a free-standing (111) film of 5 cation layers cut from monoclinic (P21/c) ZrO2, with 1 × (O added as a peroxide) on each face per 49 Å² cell; r²SCAN+rVV10 (remark: not checked against measurements; the k-mesh can miss a band edge); electron affinity from the bulk CBM, averaged over both surfaces: 3.30 eV